We ran r2SCAN with HSE06 band edges on ScIn₃ on a 3C-SiC(001) substrate (remark: this method failed its lab check) and found that its n-type barrier height is 0.25 eV and its p-type barrier height is 1.97 eV.
We ran r2SCAN+rVV10 with HSE06 band edges on Fm-3m Ni(110) on F-43m AlSb(110) (remark: this method failed a lab check: a barrier's change between two metals on one substrate) and found that its n-type barrier height is 1.00 eV and its p-type barrier height is 0.55 eV.
When a trigonal Ag₂F(011̄1) contact on monoclinic Zn₂V₂O₇(110) is calculated with r2SCAN+rVV10 with HSE06 band edges (remark: this method failed a lab check: a barrier's change between two metals on one substrate), the n-type barrier height is 0.37 eV and the p-type barrier height is 3.08 eV.
We ran r2SCAN+rVV10 with HSE06 band edges on Pm-3m NiAl(110) on Im-3 IrAs3(110) (remark: this method failed a lab check: a barrier's change between two metals on one substrate) and found that its n-type barrier height is 1.04 eV and its p-type barrier height is -0.31 eV.